Calculated properties

Q: What does PBEsol on rescaled r2SCAN geometries give for the Ti_Cu + B_i defect complex in Cu (copper) (Fm-3m) (108 atoms in the defect-free supercell) (remark: not checked against measurements; the lone B has another site of nearly the same energy; only an order of magnitude, with no vibrational entropy)?
A: The log10 of the equilibrium association constant K = [XY]/([X][Y]) in dilute solution at 100 °C (pair and free-solute concentrations per host atom) is 4.2 and the log10 of the equilibrium association constant K = [XY]/([X][Y]) in dilute solution at 400 °C (pair and free-solute concentrations per host atom) is 2.7.